DFT results

Q: What does HSE06 hybrid DFT give for SnPbSeTe [C2] (remark: doubtful: it includes the strain energy of another functional's geometry)?
A: The ΔH_mix relative to Pb2SeTe (Pmm2) and Sn2SeTe (Pmm2) is -3.126 meV per atom.